Simulation summary

Formula & Case & Theory & Remark & Adlayer thickness from the outermost atom of the uncoated surface to that of the adsorbates, disregarding hydrogen [angstrom] \\
\hline
bare CoSi2(111), ending in a Si-Co-Si trilayer & ordered monolayer of the thiol C18H38S (R-SH → RS* + ½ H2, R = octadecyl), 3.28 molecules/nm², 2 per cell & rev-vdW-DF2 & this kind of calculation missed its lab check & 15.0 \\